DFT results

[ωB97M-V//r2SCAN+rVV10] fluorinated ZnO(10-10) in the wurtzite structure, 11.9×10¹⁴ F/cm², ligand transfer F* + ZrCl4 → Cl* + ZrFCl3, which hands Cl to a top Zn atom (originally bonded to 4 F and 1 O), cell area 1.34 nm² (remark: not checked against measurements; the surface is metastable, as it has a lower form): most strongly bound state energy found, relative to the isolated reactants = -2.99 eV, reaction energy from the most stable bound state found to the separated products = 2.19 eV